AlHgCdCuS4 [No. 82] by DFT (r2SCAN) => bulk modulus 72 GPa
Au-Cu-In compound AuCuIn4 [No. 123] by SevenNet-l3i5 (machine-learned potential) => bulk modulus 56 GPa